First-principles data

Compound  System  Method  Remark  Result
a-HfO2 (6.7 OH/nm²)  reaction O-H* + HfCp(OMe)3 → O-Hf(C5H5)(OMe)2* + MeOH (HfCp(OMe)3 = (cyclopentadienyl)trimethoxohafnium) at a full inhibitor layer of aniline (bound by aniline + OH* → C6H6N* + H2O; 4.2 per nm²), less one molecule per cell,, 1.19 nm² cell  ωB97M-V//r2SCAN+rVV10  not checked against measurements; one patch of a glass that a learned potential made; the top may be a constrained point on the way into the layer  transition-state energy (relative to the separated reactants) -0.51 eV; shift of the transition-state energy by the inhibitor (inhibited less uninhibited surface, each at its best site) 1.54 eV
bare W(110)  reaction HfCpCl3 → C5H4Cl3Hf* + H* (by C-H scission; HfCpCl3 = trichloro(cyclopentadienyl)hafnium) at a full inhibitor layer of butanethiol (bound by BuSH → C4H9S* + ½ H2; 6.1 per nm²), 1.48 nm² cell  r2SCAN+rVV10  not checked against measurements; from a constrained structure, not a true saddle; the inhibitors move aside, over an unknown barrier  transition-state energy (relative to the separated reactants) 4.61 eV; activation barrier (from the adsorbed state) 4.93 eV; shift of the transition-state energy by the inhibitor (inhibited less uninhibited surface, each at its best site) 7.51 eV
a-SiO2 (F coverage: 4.1 nm⁻²)  reaction F* + Hf(MeCp)2Me(OMe) → OMe* + Hf(MeCp)2MeF (Hf(MeCp)2Me(OMe) = methoxo(methyl)bis(methylcyclopentadienyl)hafnium), 1.45 nm² cell  HSE06-D3(BJ)//r2SCAN+rVV10  r2SCAN+rVV10 missed its lab check on barriers; a higher saddle may lie on the way; an unconfirmed saddle; one patch of a glass that a learned potential made; the slab has a lower form  transition-state energy (relative to the separated reactants) -0.20 eV
clean TiN(100) surface  reaction [C4H9S]* + ZrCp(NMe2)3 → NMe2* + [C4H9S]Zr(C5H5)(NMe2)2 (ZrCp(NMe2)3 = (cyclopentadienyl)tris(dimethylamido)zirconium) at a full inhibitor layer of butanethiol (bound by BuSH → C4H9S* + ½ H2; 5.6 per nm²), 1.78 nm² cell  optB88-vdW//r2SCAN+rVV10  not checked against measurements; a structure isn't fully relaxed; from a constrained structure, not a true saddle; the reference layer relaxed to a lower form  transition-state energy (relative to the separated reactants) 7.01 eV; activation barrier (from the adsorbed state) 7.77 eV